{"formula": "In_Ir in a-Ir45Ta55", "case": "unweighted average over sites", "xc": "PBEsol on r2SCAN geometries", "remark": "the same calculation in r2SCAN missed its lab check; a learned potential made the glass; some hops end in hardly any well; only 2 sites gave a value; sites were chosen for an easy hop of the host's atom", "activation energy of the vacancy hop relative to Ir's own (barrier difference less binding) [eV]": -0.65}